{"formula": "CoCuIn3", "sg": "P3m1, no. 156", "case": "(11-20)-oriented surface, film thickness 4.4 Å", "xc": "HSE", "electron work function [eV]": 4.1}
{"formula": "brookite TiO2", "sg": "Pbca", "case": "(010) surface, 9.2 Å film", "xc": "SCAN", "calculated band gap [eV]": 3.0, "measured": "bulk TiO2 (brookite, Pbca): band gap = 3.2 eV (direct)"}
{"formula": "PtS4Se2Sn2", "sg": "Cm, no. 8", "case": "two-dimensional crystal, 1 monolayer", "xc": "r2SCAN-L", "hole effective mass (harmonic mean over directions) [m_0]": 0.435}
{"formula": "BaCuSn", "sg": "P63/mmc", "case": "neutral Sn vacancy, 24-atom cell", "xc": "WC", "electronic density of states near the Fermi level (within about 0.4 eV) [states/eV per atom]": 0.632}
{"formula": "Lu2ZrO5", "sg": "Cmcm", "case": "(001) surface, 16.1 Å film", "xc": "r²SCAN", "specific surface energy [J m⁻²]": 1.5}
{"formula": "Au3Ba2BiSn4", "sg": "P-4m2, no. 115", "case": "neutral Ba interstitial, 30 atoms per supercell, pure elements as reference", "xc": "PET-OMAD-S (machine-learned potential)", "formation enthalpy [eV]": 0.9}
{"formula": "InGa3AsSb3", "sg": "R3m", "case": "(11-20) surface, 10.8 Å film", "xc": "SOGGA", "ionisation energy [eV]": 4.6}
{"formula": "AgZnPS4", "sg": "I-4", "xc": "r²SCAN", "ΔHf [eV per atom]": -0.5}
{"formula": "molybdenum(III) bromide", "sg": "Pmmn, no. 59", "case": "I-for-Br substitution (site 1 of 4), 1 out of 24", "xc": "r2SCAN+rVV10", "total magnetization of the cell [μB]": 0.000, "largest local magnetic moment (spin contribution) [μB]": 2.050}
{"formula": "GaO5ScSr2", "sg": "Cm, no. 8", "case": "Zn-for-Ga substitution, 1 out of 4", "xc": "GGA-PBEsol", "remark": "doubtful: it relaxed to a cell whose proportions differ from the given one's by over 8%", "total magnetization of the cell [μB]": 0.639, "largest local magnetic moment (spin contribution) [μB]": 0.100}
{"formula": "FrAgSnCl4F2", "sg": "C2", "xc": "PET-MAD-S 1.6+D3(BJ) (machine-learned potential)", "highest phonon frequency at q = 0 for the cell used in the calculation [1/cm]": 524.1}
{"formula": "Mo2SeTe3", "sg": "P1, no. 1", "xc": "r2SCAN+rVV10", "lattice parameter a [Å]": 3.480, "lattice parameter b [Å]": 6.026, "cell parameter along the c axis [Å]": 14.42}